Simulation summary

Task: estimate the r²SCAN result for an O atom (bonded to 4 In; 3.82 Å from the defect) at an O vacancy (charge 0; the missing O was bonded to 4 In; nearest metals In at 2.0 Å, In at 2.0 Å, In at 2.4 Å, In at 2.7 Å and In at 4.0 Å) in In₂O₃ with an amorphous structure (remark: not checked against measurements; a learned potential made the glass; it may ionize in a larger cell; with the core hole its sign may differ).
Answer: initial-state O 1s core-level binding energy shift relative to the O average in the defect-free film -0.04 eV and initial-state ΔBE(O 1s) vs. the same atom without the defect -0.07 eV

Task: estimate the r²SCAN result for an O atom (bonded to 1 In, 1 Ga and 1 Zn; 3.21 Å from the defect) at an O vacancy holding one H (charge -1; as H on metal; the missing O was bonded to 3 In and 1 Ga; nearest metals Ga at 1.5 Å, Zn at 1.9 Å, Ga at 2.2 Å, Zn at 3.2 Å and Ga at 3.3 Å) in amorphous InGaZnO4 (remark: not checked against measurements; a learned potential made the glass; metals trap two of the electrons, and in HSE06 such forms are almost never as stable as charge +1; without the cell's charged background, about 0.2 eV higher per unit of positive charge; with the core hole its sign may differ).
Answer: initial-state O 1s core-level binding energy shift relative to the O average in the defect-free film -0.07 eV and initial-state ΔBE(O 1s) vs. the same atom without the defect -0.11 eV

Task: estimate the r²SCAN result for an O atom (bonded to 1 In and 3 Zn; 3.68 Å from the defect) at interstitial H (charge -1; as a hydroxyl; nearest metals Zn at 2.0 Å, Zn at 2.2 Å, Zn at 2.6 Å, In at 2.6 Å and Zn at 2.7 Å) in amorphous In-Zn oxide (In:Zn = 1:3) (remark: not checked against measurements; a learned potential made the glass; it may ionize in a larger cell; metals trap two of the electrons, and in HSE06 such forms are almost never as stable as charge +1; without the cell's charged background, about 0.2 eV higher per unit of positive charge; with the core hole its sign may differ).
Answer: initial-state O 1s core-level binding energy shift relative to the O average in the defect-free film 0.22 eV and initial-state ΔBE(O 1s) vs. the same atom without the defect -0.23 eV

Q: What does r²SCAN give for an O atom (bonded to 1 Ga and 3 Zn; 3.20 Å from the defect) at an O vacancy (charge 0; the missing O was bonded to 1 In, 1 Ga and 2 Zn; nearest metals Ga at 1.5 Å, Zn at 1.5 Å, Zn at 2.3 Å, In at 2.7 Å and Ga at 3.4 Å) in a-In–Ga–Zn–O with cation ratio In:Ga:Zn = 1:3:2 (remark: not checked against measurements; a learned potential made the glass; with the core hole its sign may differ)?
A: The initial-state O 1s core-level binding energy shift relative to the O average in the defect-free film is 0.61 eV and the initial-state ΔBE(O 1s) vs. the same atom without the defect is 0.03 eV.

Q: What does r²SCAN give for an O atom (bonded to 2 In and 2 Zn; 2.73 Å from the defect) at interstitial H (charge -1; as a hydroxyl; nearest metals Zn at 2.5 Å, Zn at 2.6 Å, In at 2.6 Å, In at 2.6 Å and In at 2.8 Å) in a-InZnO (In:Zn = 2:1) (remark: not checked against measurements; a learned potential made the glass; it may ionize in a larger cell; metals trap two of the electrons, and in HSE06 such forms are almost never as stable as charge +1; includes a lasting rearrangement of the glass; without the cell's charged background, about 0.2 eV higher per unit of positive charge; with the core hole its sign may differ)?
A: The initial-state O 1s core-level binding energy shift relative to the O average in the defect-free film is -0.12 eV and the initial-state ΔBE(O 1s) vs. the same atom without the defect is -0.07 eV.

Q: What does r²SCAN give for an O atom (bonded to 4 In; 3.33 Å from the defect) at interstitial H (charge +1; as a hydroxyl; nearest metals In at 2.6 Å, Zn at 2.6 Å, In at 2.7 Å, In at 2.9 Å and In at 3.0 Å) in amorphous In-Zn oxide (In:Zn = 1:1) (remark: not checked against measurements; a learned potential made the glass; includes a lasting rearrangement of the glass; without the cell's charged background, about 0.2 eV higher per unit of positive charge; with the core hole its sign may differ)?
A: The initial-state O 1s core-level binding energy shift relative to the O average in the defect-free film is -0.06 eV and the initial-state ΔBE(O 1s) vs. the same atom without the defect is 0.05 eV.

Q: What does r²SCAN give for an O atom (bonded to 1 In, 2 Ga and 1 Zn; 3.44 Å from the defect) at an O vacancy holding one H (charge -1; as H on metal; the missing O was bonded to 1 Ga and 2 Zn; nearest metals Zn at 1.6 Å, Ga at 1.6 Å, Zn at 2.2 Å, Zn at 2.6 Å and In at 3.3 Å) in a-In–Ga–Zn–O with cation ratio In:Ga:Zn = 2:1:1 (remark: not checked against measurements; a learned potential made the glass; the structure isn't a minimum in HSE06; it may ionize in a larger cell; metals trap two of the electrons, and in HSE06 such forms are almost never as stable as charge +1; without the cell's charged background, about 0.2 eV higher per unit of positive charge; with the core hole its sign may differ)?
A: The initial-state O 1s core-level binding energy shift relative to the O average in the defect-free film is 0.06 eV and the initial-state ΔBE(O 1s) vs. the same atom without the defect is -0.12 eV.

Q: What does r²SCAN give for an O atom (bonded to 2 In, 1 Ga and 1 Zn; 3.64 Å from the defect) at interstitial H (charge +1; as a hydroxyl; nearest metals In at 2.5 Å, In at 2.7 Å, In at 2.7 Å, In at 2.7 Å and Zn at 2.7 Å) in amorphous In-Ga-Zn oxide (In:Ga:Zn = 2:2:1) (remark: not checked against measurements; a learned potential made the glass; includes a lasting rearrangement of the glass; without the cell's charged background, about 0.2 eV higher per unit of positive charge; with the core hole its sign may differ)?
A: The initial-state O 1s core-level binding energy shift relative to the O average in the defect-free film is -0.29 eV and the initial-state ΔBE(O 1s) vs. the same atom without the defect is -0.02 eV.

Q: What does r²SCAN give for an O atom (neighbours Ga at 1.86 Å (which has 4 O), Ga at 1.93 Å (4 O), Ga at 1.94 Å (4 O); 2.1 Å from the defect) at an O vacancy (charge +2; the missing O was bonded to 3 Ga; nearest metals Ga at 2.0 Å, Ga at 2.2 Å, Ga at 2.3 Å, Ga at 3.2 Å and Ga at 3.9 Å) in amorphous In-Ga oxide (In:Ga = 1:5) (remark: not checked against measurements; a learned potential made the glass; without the cell's charged background, about 0.2 eV higher per unit of positive charge; with the core hole its sign may differ)?
A: The initial-state O 1s core-level binding energy shift relative to the O average in the defect-free film is 0.90 eV and the initial-state ΔBE(O 1s) vs. the same atom without the defect is 1.31 eV.

Q: What does r²SCAN give for an O atom (bonded to 3 In and 1 Ga; 2.52 Å from the defect) at interstitial H (charge -1; as a hydroxyl; nearest metals Ga at 2.5 Å, Ga at 2.5 Å, In at 2.5 Å, In at 2.6 Å and In at 2.7 Å) in a-InGaO (In:Ga = 3:1) (remark: not checked against measurements; a learned potential made the glass; metals trap two of the electrons, and in HSE06 such forms are almost never as stable as charge +1; without the cell's charged background, about 0.2 eV higher per unit of positive charge; with the core hole its sign may differ)?
A: The initial-state O 1s core-level binding energy shift relative to the O average in the defect-free film is -0.02 eV and the initial-state ΔBE(O 1s) vs. the same atom without the defect is -0.13 eV.

Task: estimate the r²SCAN result for an O atom (bonded to 1 In, 1 Ga and 1 Zn; to 1 In, 1 Ga and 2 Zn without the defect; 3.19 Å from the defect) at an O vacancy holding one H (charge +1; as H on metal; the missing O was bonded to 2 In and 2 Zn; nearest metals Zn at 1.7 Å, In at 2.5 Å, In at 2.7 Å, Zn at 2.8 Å and Ga at 3.1 Å) in a-In–Ga–Zn–O with cation ratio In:Ga:Zn = 5:1:3 (remark: not checked against measurements; a learned potential made the glass; includes a lasting rearrangement of the glass; without the cell's charged background, about 0.2 eV higher per unit of positive charge; with the core hole its sign may differ).
Answer: initial-state O 1s core-level binding energy shift relative to the O average in the defect-free film 0.20 eV and initial-state ΔBE(O 1s) vs. the same atom without the defect -0.45 eV

Task: estimate the r²SCAN result for an O atom (bonded to 2 In, 1 Ga and 1 Zn; to 2 In and 1 Ga without the defect; 3.46 Å from the defect) at an O vacancy holding one H (charge -1; as H on metal; the missing O was bonded to 2 In and 2 Zn; nearest metals In at 2.1 Å, Zn at 2.2 Å, Zn at 2.3 Å, In at 2.4 Å and In at 2.8 Å) in a-In–Ga–Zn–O with cation ratio In:Ga:Zn = 4:2:3 (remark: not checked against measurements; a learned potential made the glass; it may ionize in a larger cell; metals trap two of the electrons, and in HSE06 such forms are almost never as stable as charge +1; without the cell's charged background, about 0.2 eV higher per unit of positive charge; with the core hole its sign may differ).
Answer: initial-state O 1s core-level binding energy shift relative to the O average in the defect-free film -0.07 eV and initial-state ΔBE(O 1s) vs. the same atom without the defect 0.33 eV

Task: estimate the r²SCAN result for an O atom (bonded to 1 In and 3 Zn; 3.91 Å from the defect) at interstitial H (charge -1; as H on metal; nearest metals Ga at 1.6 Å, Zn at 2.1 Å, Ga at 2.6 Å, Zn at 2.7 Å and Ga at 3.1 Å) in amorphous In-Ga-Zn oxide (In:Ga:Zn = 1:1:2) (remark: not checked against measurements; a learned potential made the glass; usually not the lowest form at this charge; without the cell's charged background, about 0.2 eV higher per unit of positive charge; with the core hole its sign may differ).
Answer: initial-state O 1s core-level binding energy shift relative to the O average in the defect-free film -0.28 eV and initial-state ΔBE(O 1s) vs. the same atom without the defect -0.10 eV

Task: estimate the r²SCAN result for an O atom (bonded to 1 In, 1 Ga and 1 Zn; 3.77 Å from the defect) at an O vacancy holding one H (charge -1; as H on metal; the missing O was bonded to 2 In and 1 Zn; nearest metals In at 2.0 Å, Zn at 2.3 Å, In at 2.5 Å, Ga at 2.8 Å and Ga at 3.4 Å) in amorphous In-Ga-Zn oxide (In:Ga:Zn = 3:2:1) (remark: not checked against measurements; a learned potential made the glass; it may ionize in a larger cell; metals trap two of the electrons, and in HSE06 such forms are almost never as stable as charge +1; without the cell's charged background, about 0.2 eV higher per unit of positive charge; with the core hole its sign may differ).
Answer: initial-state O 1s core-level binding energy shift relative to the O average in the defect-free film -0.82 eV and initial-state ΔBE(O 1s) vs. the same atom without the defect 0.06 eV

Q: What does r²SCAN give for an O atom (bonded to 3 Ga; 2.54 Å from the defect) at interstitial H (charge +1; as a hydroxyl; nearest metals Ga at 2.3 Å, Ga at 2.4 Å, Ga at 2.5 Å, Ga at 2.5 Å and Ga at 3.1 Å) in a-GaZnO (Ga:Zn = 5:1) (remark: not checked against measurements; a learned potential made the glass; without the cell's charged background, about 0.2 eV higher per unit of positive charge; with the core hole its sign may differ)?
A: The initial-state O 1s core-level binding energy shift relative to the O average in the defect-free film is -0.29 eV and the initial-state ΔBE(O 1s) vs. the same atom without the defect is -0.56 eV.

Task: estimate the r²SCAN result for an O atom (bonded to 1 In, 1 Ga and 1 Zn; 3.43 Å from the defect) at an O vacancy holding one H (charge -1; as H on metal; the missing O was bonded to 3 In; nearest metals In at 1.5 Å, In at 2.2 Å, Ga at 2.5 Å, In at 2.7 Å and In at 3.5 Å) in a-In–Ga–Zn–O with cation ratio In:Ga:Zn = 3:1:2 (remark: not checked against measurements; a learned potential made the glass; it may ionize in a larger cell; metals trap two of the electrons, and in HSE06 such forms are almost never as stable as charge +1; includes a lasting rearrangement of the glass; without the cell's charged background, about 0.2 eV higher per unit of positive charge; with the core hole its sign may differ).
Answer: initial-state O 1s core-level binding energy shift relative to the O average in the defect-free film 0.03 eV and initial-state ΔBE(O 1s) vs. the same atom without the defect 0.18 eV

Task: estimate the r²SCAN result for an O atom (neighbours Zn at 2.04 Å (which has 4 O), In at 2.09 Å (5 O), Ga at 2.11 Å (5 O), In at 2.16 Å (6 O); 2.79 Å from the defect) at interstitial H (charge -1; as H on metal; nearest metals In at 1.9 Å, In at 2.1 Å, In at 2.9 Å, In at 3.0 Å and Zn at 3.4 Å) in amorphous In-Ga-Zn oxide (In:Ga:Zn = 4:1:1) (remark: not checked against measurements; a learned potential made the glass; usually not the lowest form at this charge; without the cell's charged background, about 0.2 eV higher per unit of positive charge; with the core hole its sign may differ).
Answer: initial-state O 1s core-level binding energy shift relative to the O average in the defect-free film -0.19 eV and initial-state ΔBE(O 1s) vs. the same atom without the defect -0.62 eV

Task: estimate the r²SCAN result for an O atom (bonded to 3 In and 1 Zn; to 2 In and 1 Zn without the defect; 4.00 Å from the defect) at an O vacancy holding one H (charge -1; as H on metal; the missing O was bonded to 3 In and 1 Ga; nearest metals Ga at 1.7 Å, In at 2.4 Å, In at 2.6 Å, In at 2.9 Å and In at 3.4 Å) in a-In–Ga–Zn–O with cation ratio In:Ga:Zn = 3:1:1 (remark: not checked against measurements; a learned potential made the glass; it may ionize in a larger cell; metals trap two of the electrons, and in HSE06 such forms are almost never as stable as charge +1; includes a lasting rearrangement of the glass; without the cell's charged background, about 0.2 eV higher per unit of positive charge; with the core hole its sign may differ).
Answer: initial-state O 1s core-level binding energy shift relative to the O average in the defect-free film 0.35 eV and initial-state ΔBE(O 1s) vs. the same atom without the defect 0.53 eV

Q: What does r²SCAN give for an O atom (bonded to 1 In and 3 Zn; 3.21 Å from the defect) at interstitial H (charge -1; as a hydroxyl; nearest metals Ga at 2.3 Å, Zn at 2.4 Å, Zn at 2.7 Å, Zn at 2.8 Å and In at 3.0 Å) in a-In–Ga–Zn–O with cation ratio In:Ga:Zn = 1:3:6 (remark: not checked against measurements; a learned potential made the glass; metals trap two of the electrons, and in HSE06 such forms are almost never as stable as charge +1; without the cell's charged background, about 0.2 eV higher per unit of positive charge; with the core hole its sign may differ)?
A: The initial-state O 1s core-level binding energy shift relative to the O average in the defect-free film is -0.23 eV and the initial-state ΔBE(O 1s) vs. the same atom without the defect is -0.01 eV.